DFT results

r2SCAN meta-GGA predicts that LiCu2TaSe2S2 (space group P2) (remark: doubtful) has an average electron effective mass of 0.99 m_0. HSE06+D3 gives a sheet of In2TeSe (space group Cm) (2 layers) an average electron effective mass of 0.35 m_0. mBJ predicts that CuNbO3 (space group R-3) (remark: doubtful) has an average electron effective mass of 3.04 m_0. GGA-PBEsol predicts that LiCd₂GaSe₂S₂ (space group Fmm2, No. 42) has an average electron effective mass of 0.17 m_0. r2SCAN meta-GGA predicts that MgLu₂TiO₆ (space group P2₁/c, No. 14) has an average electron effective mass of 1.95 m_0. HSE06+D3 gives a sheet of InGaSSe (space group P3m1) (1 layer) an average electron effective mass of 0.21 m_0. GGA-PBEsol gives ordered SrGaTa₀.₅Nb₀.₅O₅ (space group P-1, No. 2) an average electron effective mass of 0.84 m_0. GGA-PBEsol gives Cd₅ZnS₄TeSe (space group Pm, No. 6) an average electron effective mass of 0.08 m_0. AK13 predicts that ScInGaCrO6 (space group R3) (remark: doubtful) has an average electron effective mass of 2.51 m_0. r2SCAN meta-GGA gives ordered PbSnSTe₀.₂₅Se₀.₇₅ (space group Cm, No. 8) an average electron effective mass of 0.15 m_0. HSE12s predicts that an atomically thin sheet of Mo₃S₃SeTe₂ (space group Cm, No. 8) (1 layer) (remark: doubtful) has an average electron effective mass of 0.66 m_0. r²SCAN+D3(BJ) predicts that Al5GaSe6 (space group Cm) (remark: doubtful) has an average electron effective mass of 0.44 m_0. vdW-DF gives InSbSTe₂ (space group Pm, No. 6) an average electron effective mass of 0.22 m_0. r2SCAN meta-GGA predicts that BaPbCl4 (space group P4/mmm) has an average electron effective mass of 0.46 m_0. TM gives WMoS3Se (space group P2/m) (remark: doubtful) an average electron effective mass of 0.60 m_0. HSE06+D3 gives a sheet of MgBi2Te4 (space group R-3m) (1 layer) an average electron effective mass of 0.11 m_0. DFT-LDA predicts that Bi₂SeO₆ (space group Ccce, No. 68) has an average electron effective mass of 0.44 m_0. DFT-LDA gives RbSc₅Te₇Se (space group Cm, No. 8) (remark: doubtful) an average electron effective mass of 0.51 m_0. GGA-PBEsol gives ordered ZnS₀.₄Te₀.₆ (space group I-4m2, No. 119) an average electron effective mass of 0.10 m_0. GGA-PBEsol gives ordered Hg₀.₂Zn₀.₈Se₀.₂Te₀.₈ (space group Cm, No. 8) an average electron effective mass of 0.06 m_0. GGA-PBEsol predicts that Cd₂HgS₂Se (space group Cmc2₁, No. 36) has an average electron effective mass of 0.05 m_0. GGA-PBEsol gives MgSiO3 (space group Cm) an average electron effective mass of 0.39 m_0. HSE12s predicts that CdGeBr4 (space group C2/m) has an average electron effective mass of 0.47 m_0. GGA-PBEsol predicts that CsIF (space group I4/mmm, No. 139) has an average electron effective mass of 0.86 m_0.